Computed values

| Compound | Case | Method | Remark | net Mo GPC at 100 °C [atoms/nm²] | net Mo GPC at 200 °C [atoms/nm²] | net Mo GPC at 300 °C [atoms/nm²] | net Mo GPC at 400 °C [atoms/nm²] |
|---|---|---|---|---|---|---|---|
| molybdenum thermal ALD on the Mo(110) surface by alternating MoOF4 and CH3CH(CH3)OH pulses | doses: 10 Pa for 2 s then 100 Pa for 10 s, with 5 s purges | a mean-field microkinetic model on optB88-vdW//rev-vdW-DF2 (worse than guessing on published processes) | this model missed its lab check; saturation is unsure, as dense layers rebuild the surface; no growth of Mo, with solid MoO2 favoured; that may be false, as this functional puts deposition too far uphill | 0.00 | 0.00 | 0.00 | 0.00 |